| compound | system | method | remark | result |
|---|---|---|---|---|
| As at the Σ5 (310)[001] symmetric tilt grain boundary in bcc Mo | one solute atom per 0.78 nm² | RPBE | only its sign in r2SCAN was checked against measurements | Rice-Wang change in the work of separation per solute atom (negative if embrittling) (solute at its most stable site on either fracture surface) -2.22 eV |
| Bi at the Cu(111)/N-terminated wurtzite AlN(000-1) coincidence interface | Γ = 1/0.72 atoms/nm², 13:9 interface supercell, twisted by 13.9°, AlN lattice strained -2.2% and -2.2% | DFT (PBEsol) | the same calculation in r2SCAN missed its lab check; an idealized interface, with no sites tried inside the AlN; the cell's two interfaces act on each other across the thin layer; may depend strongly on the coverage; the fracture surfaces are metastable; the conductor would break within itself first; includes a transfer of charge that parted faces wouldn't have | Rice-Wang change in the work of separation per solute atom (negative if embrittling) (solute on the AlN fracture surface) -3.92 eV |
| Ge at the fcc Rh Σ5 (210)[001] symmetric tilt GB | one segregated atom for every 0.81 nm² of boundary | DFT (PBEsol) | only its sign in r2SCAN was checked against measurements | Rice-Wang change in the work of separation per solute atom (negative if embrittling) (solute left where the cleavage finds it) -0.85 eV |
| Sn substituting for Ni at the (011) twin boundary in MnP-type NiSi | one solute atom per 0.66 nm² | DFT (PBEsol) | not checked against measurements | Rice-Wang change in the work of separation per solute atom (negative if embrittling) (solute at its most stable site on either fracture surface) -2.93 eV |
| Mo substituting for W at the coincidence interface of tetragonal WSi2(110) with Ti-terminated TiN(111) | Γ = 1/0.71 atoms/nm², 4:9 interface supercell, twisted by 0.2°, TiN lattice strained 1.2% and 0.4% | r2SCAN meta-GGA | this method missed its lab check; an idealized interface, with no sites tried inside the TiN; the conductor would break within itself first | Rice-Wang change in the work of separation per solute atom (negative if embrittling) (solute on the WSi2 fracture surface) -0.10 eV; change in the work of separation per area (solute on the WSi2 fracture surface) -0.02 J/m² |
| C1 (CaF2-type) NiSi2 with Mn substituted on Si sites at the Σ11 (113)[1-10] symmetric tilt grain boundary | one segregated atom for every 0.72 nm² of boundary | DFT (PBEsol) | not checked against measurements; the cut leaves faces that lie above the crystal's plain ones | Rice-Wang change in the work of separation per solute atom (negative if embrittling) (solute at its most stable site on either fracture surface) 0.91 eV |
| Zn at the W Σ3 (112) symmetric tilt GB with [1-10] tilt axis (bcc) | one segregated atom for every 0.74 nm² of boundary | r2SCAN meta-GGA | only its sign was checked against measurements | Rice-Wang change in the work of separation per solute atom (negative if embrittling) (solute at its most stable site on either fracture surface) -1.43 eV; change in the work of separation per area (solute at its most stable site on either fracture surface) -0.31 J/m² |
| Y solute at the (10-12)[1-210] symmetrical tilt grain boundary in hcp Ru | one segregated atom for every 0.69 nm² of boundary | r2SCAN meta-GGA | only its sign was checked against measurements | Rice-Wang change in the work of separation per solute atom (negative if embrittling) (solute left where the cleavage finds it) -1.00 eV; change in the work of separation per area (solute left where the cleavage finds it) -0.23 J/m² |